DFT results

Calculations on Ir on Ba's site in rhombohedral BaTiO3 (R3m) with DD-RSH-CAM (remark: spin-orbit coupling matters here, and is left out; less sure for a partly filled d or f shell; a charge may not be stable) yield a transition level (4+/3+) above Ev of 1.45 eV, a transition level (4+/3+) below Ec of 3.74 eV, a triple donor level (3+/2+) above Ev of 1.60 eV, a triple donor level (3+/2+) below Ec of 3.59 eV, a double donor level (2+/+) above Ev of 1.72 eV and a double donor level (2+/+) below Ec of 3.47 eV.
Calculations on H in an interstitial position complexed with Hf incorporated on the Al sublattice in α-alumina (R-3c) (in its lowest form at each charge) with HSE06 (remark: not checked against measurements) yield an acceptor level (0/-) above Ev of 7.56 eV, a rate of change with pressure of ET − EV for the (0/-1) level of 15 meV/GPa and a pressure derivative of the (0/-1) level depth below the conduction-band minimum of 36 meV/GPa.
Calculations on Rh on Zn's site in MgZnSe2 (P-4m2) (an ordered alloy) with DD-RSH-CAM (remark: less sure for a partly filled d or f shell) yield a donor level (+/0) above Ev of 0.48 eV, a donor level (+/0) below Ec of 3.27 eV, an acceptor level (0/-) above Ev of 2.64 eV and an acceptor level (0/-) below Ec of 1.11 eV.
Calculations on Re on Mo's site beside O on Se's site in free-standing monolayer 2H-MoSe2 with r2SCAN+rVV10 + spin-orbit coupling (remark: such values missed their lab check) yield a donor level (+/0) above Ev of 0.85 eV, a donor level (+/0) below Ec of 0.61 eV, a Fermi-level position of the +1/0 charge-state transition, with the vacuum level as zero of -4.63 eV, an acceptor level (0/-) above Ev of 1.67 eV, an acceptor level (0/-) below Ec of -0.21 eV and a Fermi-level position of the 0/-1 charge-state transition, with the vacuum level as zero of -3.81 eV.
Calculations on Ta incorporated on the Hf sublattice complexed with Mg incorporated on the Hf sublattice in ordered Hf0.5Zr0.5O2 (Pc) (an ordered alloy, in its lowest form at each charge) with HSE06 (remark: not checked against measurements) yield an acceptor level (0/-) above Ev of 0.96 eV, a rate of change with pressure of ET − EV for the (0/-1) level of 2 meV/GPa and a pressure derivative of the (0/-1) level depth below the conduction-band minimum of 9 meV/GPa.
Calculations on Au incorporated on the Ge sublattice in ordered GeSe0.25S0.75 (P-1) (an ordered alloy, on the 2i site with 2 S + 1 Se neighbours at a mean 2.48 Å) with DD-RSH-CAM (remark: spin-orbit coupling matters here, and is left out; less sure for a partly filled d or f shell; this method missed its lab check) yield a transition level (-/3-) above Ev of 1.25 eV and a transition level (-/3-) below Ec of 0.33 eV.
With HSE06, we obtain for an oxygen–indium divacancy in cubic indium oxide (on the In site with 6 O neighbours at a mean 2.19 Å, net spin 1 μB at charge 0 and 0 μB at charge -1) (remark: one charge is never the lowest (negative U)) an acceptor level (0/-) above Ev of 1.40 eV and an acceptor level (0/-) below Ec of 1.21 eV.
With r2SCAN, we obtain for Ir incorporated on the Zn sublattice in zinc oxide (ZnO) (net spin 2 μB at charge +1 and 3 μB at charge 0) (remark: one charge would lose its carrier to a band; this method missed its lab check) a donor level (+/0) above Ev of 1.32 eV and a donor level (+/0) below Ec of -0.06 eV.
Calculations on Zr adatom on free-standing monolayer h-BN with HSE06 (remark: such values missed their lab check) yield a double donor level (2+/+) above Ev of -1.08 eV, a Fermi-level position of the +2/+1 charge-state transition, with the vacuum level as zero of -7.65 eV, a donor level (+/0) above Ev of 2.53 eV and a Fermi-level position of the +1/0 charge-state transition, with the vacuum level as zero of -4.04 eV.
With PBEsol on r2SCAN geometries, we obtain for an added W atom in a-Si4O5N2 (mean over cells' lowest sites) (remark: not checked against measurements; a learned potential made the glass) a triple donor level (3+/2+) above Ev of 0.06 eV, a double donor level (2+/+) above Ev of 0.74 eV and a donor level (+/0) above Ev of 1.62 eV.
With dielectric-dependent range-separated hybrid r2SCAN, we obtain for a single F atom adsorbed on a free-standing 2H-WSe2 monolayer at +2% biaxial strain (remark: such values missed their lab check) a donor level (+/0) above Ev of 0.53 eV, a donor level (+/0) below Ec of 1.76 eV, a Fermi-level position of the +1/0 charge-state transition, with the vacuum level as zero of -5.32 eV, an acceptor level (0/-) above Ev of 1.05 eV, an acceptor level (0/-) below Ec of 1.23 eV and a Fermi-level position of the 0/-1 charge-state transition, with the vacuum level as zero of -4.79 eV.
With HSE06 + a hydrogenic model with r2SCAN's band mass, we obtain for Ag in an interstitial position in ordered In0.75Al0.25As (P-43m) (an ordered alloy) (remark: a lower state may be missing; spin-orbit coupling matters here, and is left out; less sure for a partly filled d or f shell; this method missed its lab check) a donor level (+/0) above Ev of 1.04 eV and a donor level (+/0) below Ec of 0.00 eV.
With r2SCAN, we obtain for O in an interstitial position complexed with a substitutional N dopant in germanium (Ge) (net spin 0 μB at charge +1 and 1 μB at charge 0) (remark: depends on the cell's size; this method missed its lab check) a donor level (+/0) above Ev of 0.04 eV and a donor level (+/0) below Ec of 0.40 eV.
Calculations on Mg incorporated on the Si sublattice complexed with Cl incorporated on the C sublattice in 4H-silicon carbide (in its lowest form at each charge) with DD-r2SCAN (remark: its two charges lie on unlike sites or axes; not checked against measurements) yield a donor level (+/0) above Ev of 2.48 eV, a rate of change with pressure of ET − EV for the (+1/0) level of 9 meV/GPa and a pressure derivative of the (+1/0) level depth below the conduction-band minimum of -6 meV/GPa.
With HSE06, we obtain for Ni on Ga's site in Ga3AlP4 (P-43m) (an ordered alloy) (remark: less sure for a partly filled d or f shell; this method missed its lab check) an acceptor level (0/-) above Ev of 0.52 eV, an acceptor level (0/-) below Ec of 1.76 eV, a double acceptor level (-/2-) above Ev of 1.66 eV and a double acceptor level (-/2-) below Ec of 0.63 eV.
Calculations on Ag in an interstitial position in rhombohedral yttrium oxyfluoride (R-3m) with HSE06 (remark: a lower state may be missing; less sure for a partly filled d or f shell; the host's gap may be too narrow; this method missed its lab check) yield a transition level (+/-) above Ev of 5.49 eV and a transition level (+/-) below Ec of 1.14 eV.
Calculations on Co incorporated on the Li sublattice in ferroelectric lithium tantalate with r2SCAN with HSE06 band edges (remark: less sure for a partly filled d or f shell; the host's gap is unsure; this method missed its lab check) yield a triple donor level (3+/2+) above Ev of 1.35 eV, a triple donor level (3+/2+) below Ec of 4.08 eV, a double donor level (2+/+) above Ev of 2.48 eV, a double donor level (2+/+) below Ec of 2.96 eV, a donor level (+/0) above Ev of 4.09 eV and a donor level (+/0) below Ec of 1.34 eV.
With HSE06, we obtain for Cr incorporated on the Al sublattice in ordered In0.25Al0.75As (P-43m) (an ordered alloy) (remark: less sure for a partly filled d or f shell; a charge may not be stable; this method missed its lab check) a donor level (+/0) above Ev of 0.08 eV, a donor level (+/0) below Ec of 2.07 eV, a double acceptor level (-/2-) above Ev of 2.01 eV and a double acceptor level (-/2-) below Ec of 0.14 eV.
Calculations on B incorporated on the Sn sublattice in alpha-tin monoxide with DD-RSH-CAM + a hydrogenic model with r2SCAN's band mass (remark: an unsure finite-size correction; the host's gap may be too wide; this method missed its lab check) yield a donor level (+/0) above Ev of 0.55 eV.
Calculations on C incorporated on the N sublattice in disilicon dinitride oxide (Si2N2O) (Cmc2_1) (net spin 0 μB at charge +1 and 1 μB at charge 0) with r2SCAN (remark: a lower electronic state was found; one charge would lose its carrier to a band; this method missed its lab check) yield a donor level (+/0) above Ev of -0.35 eV and a donor level (+/0) below Ec of 5.98 eV.
With dielectric-dependent range-separated hybrid r2SCAN, we obtain for an adatom of I on free-standing monolayer 2H-MoTe2 (remark: such values missed their lab check) a donor level (+/0) above Ev of 0.33 eV, a donor level (+/0) below Ec of 1.58 eV, a Fermi-level position of the +1/0 charge-state transition, with the vacuum level as zero of -5.07 eV, an acceptor level (0/-) above Ev of 0.98 eV, an acceptor level (0/-) below Ec of 0.92 eV and a Fermi-level position of the 0/-1 charge-state transition, with the vacuum level as zero of -4.42 eV.
With r2SCAN with HSE06 band edges, we obtain for Fe on Hf's site in HfO2 (Pca21) (remark: less sure for a partly filled d or f shell; a charge may not be stable; the host's gap may be too narrow; this method missed its lab check) a donor level (+/0) above Ev of 1.13 eV, a donor level (+/0) below Ec of 4.96 eV, an acceptor level (0/-) above Ev of 1.32 eV, an acceptor level (0/-) below Ec of 4.77 eV, a triple acceptor level (2-/3-) above Ev of 5.42 eV and a triple acceptor level (2-/3-) below Ec of 0.66 eV.
With HSE06, we obtain for Se incorporated on the O sublattice in tetragonal germanium dioxide (remark: the host's gap may be too narrow) a donor level (+/0) above Ev of 1.76 eV and a donor level (+/0) below Ec of 2.02 eV.
With r2SCAN+rVV10 + spin-orbit coupling, we obtain for S-site Mg in free-standing 2H-WS2 single layer (remark: such values missed their lab check) an acceptor level (0/-) above Ev of 1.54 eV, an acceptor level (0/-) below Ec of 0.17 eV and a Fermi-level position of the 0/-1 charge-state transition, with the vacuum level as zero of -4.18 eV.
Calculations on an interstitial Ti impurity in hydrogenated silicon carbonitride dielectric (amorphous SiCN:H, [H] = 39 at.%) (mean over cells' lowest sites) with HSE06 on r2SCAN geometries (remark: not checked against measurements; the glass is a bond-switching model; this method may prefer other sites) yield a triple donor level (3+/2+) above Ev of 0.17 eV and a double donor level (2+/+) above Ev of 1.05 eV.
With HSE06, we obtain for As in an interstitial position in ordered Ga0.5Al0.5Sb (P-4m2) (an ordered alloy) (remark: a lower state may be missing; spin-orbit coupling matters here, and is left out; this method missed its lab check) a transition level (+/-) above Ev of 0.53 eV and a transition level (+/-) below Ec of 0.57 eV.
With HSE06, we obtain for an O-site vacancy complexed with Ca incorporated on the Ga sublattice in β-gallium oxide (C2/m) (on the Ga site with 4 O neighbours at a mean 1.84 Å and the O site with 3 Ga neighbours at a mean 1.91 Å, net spin 1 μB at charge +2 and 0 μB at charge +1, in a metastable form at charge +1) a double donor level (2+/+) above Ev of 0.52 eV and a double donor level (2+/+) below Ec of 3.69 eV.
Calculations on C on Si's site next to interstitial H in alpha-quartz SiO2 (P3221) (net spin 0 μB at charge +1 and 1 μB at charge 0, in a metastable form at charge 0) with r2SCAN (remark: one charge is never the lowest (negative U); this method missed its lab check) yield a donor level (+/0) above Ev of 4.23 eV and a donor level (+/0) below Ec of 2.37 eV.
Measurements on InP (F-43m) find a defect level above the valence band of 0.48 eV (for Ni, first acceptor, isolated substitutional, DLTS) and a defect level above the valence band of 0.48 eV (for Ni, first acceptor, substitutional, DLTS). Calculations on Ni on In's site in zinc-blende InP (F-43m) (net spin 3 μB at charge 0 and 2 μB at charge -1) with DD-r2SCAN yield an acceptor level (0/-) above Ev of 0.36 eV and an acceptor level (0/-) below Ec of 1.12 eV.
With r2SCAN with HSE06 band edges, we obtain for Ca incorporated on the La sublattice in hexagonal lanthanum oxide (remark: r2SCAN misplaces the host's 4f levels; the host's gap may be too narrow; the carriers probably lie mostly on the host's atoms; this method missed its lab check) a transition level (+/-) above Ev of 1.01 eV and a transition level (+/-) below Ec of 4.27 eV.
With HISS, we obtain for Al on Si's site next to interstitial O in diamond cubic Si (Fd-3m) (net spin 0 μB at charge +1 and 1 μB at charge 0) (remark: one charge is never the lowest (negative U); this method missed its lab check) a donor level (+/0) above Ev of 0.43 eV and a donor level (+/0) below Ec of 1.00 eV.
With DD-RSH-CAM, we obtain for Se incorporated on the F sublattice in sellaite (magnesium fluoride) (remark: a charge may not be stable; the carriers may be the host's own; the host's gap may be too wide; this method missed its lab check) a transition level (4+/3+) above Ev of 4.05 eV and a transition level (4+/3+) below Ec of 10.17 eV.